wurtzite beryllia in P63mc ((10-10) biaxial strain, ε = -2%) was studied in r2SCAN+D3(BJ), where its strain energy equals 9.605 meV atom⁻¹ and its mean biaxial stress (tension positive) equals -11.12 GPa.